Computed values

ZrNbSi2 (Pmmm, no. 47) was studied in GGA-PBEsol, where its volume equals 16.4 Å3/atom.
Within GGA-PBEsol, Ti2Nb2MoN5 (Cm, no. 8) ((001) plane strained biaxially by +2.4%) is found to have a density of states within about 0.2 eV of the Fermi energy of 0.475 states/eV per atom, a strain energy Es of 19.84 meV per atom and a mean biaxial stress (tension positive) of 12.96 GPa.
Within LAK, NaNdZr2O6 (Fm-3m, no. 225) is found to have a net magnetization of 0.30 μB per atom.
Within HSE06@PBE, GeSi5 (P3m1) (+2% uniaxial strain along [0001]) is found to have a computed minimum direct band gap of 1.938 eV.
Within Stillinger-Weber (force field), Cd3SSeTe (P3m1) is found to have a bulk modulus B of 50 GPa.
ZrO2 (Pca21, no. 29) (+2.4% strain along [100], no Poisson relaxation) was studied in DFT-LDA, where its strain energy Es equals 7.076 meV per atom and its uniaxial tensile stress (negative in compression) equals 8.766 GPa.
Within r2SCAN meta-GGA, TiPbCSn (P3m1, no. 156) is found to have a net magnetization of 0.31 μB per atom.
Ga4PAs2Sb (P3m1, no. 156) was studied in GGA-PBEsol, where its lowest optical-branch frequency at the BZ center (negative for an imaginary mode) equals 39.66 cm-1.
PbTi2HfO6 (R32, no. 155) was studied in PW91, where its net magnetization equals 0.17 μB per atom.
LaYAl2O6 (P4/mmm, no. 123) was studied in MACE-MPA-0 (machine-learned potential) (remark: without LO-TO splitting), where its highest phonon wavenumber at q = 0 (without LO–TO splitting) equals 739 cm-1.
Within GGA-PBE, fcc Cu is found to have a density of states within about 0.2 eV of the Fermi energy of 0.308 states/eV per atom and an average Fermi velocity of 10.75 10⁵ m/s.
Within SCAN, Ta3MoS7Se (P3m1, no. 156) is found to have a computed energy band gap of 0.00 eV.
Within PET-OMat-S (machine-learned potential), a sheet of Sn2STe (+4% biaxial strain in its plane) is found to have a strain energy Es of 28.11 meV per atom and a mean in-plane 2D stress (positive = tensile) of 2.075 N/m.
Within GLLB-SC, SnSi2O6 (C222, no. 21) (under 4 GPa) is found to have a computed energy band gap of 6.38 eV.
Within GFN1-xTB (tight binding), B4P2AsSb (Pmm2, no. 25) (+2% strain along [001], no Poisson relaxation) is found to have a lowest optical-branch frequency at the BZ center (negative for an imaginary mode) of 114.3 cm-1.
GaTe (P63mc, no. 186) was studied in PBE+D3, where its formation energy from the elements equals -0.37 eV/atom. As measured, GaTe (C2/m) has a formation enthalpy of -78 kJ/mol, or -0.40421 eV/atom (298 K, calorimetry).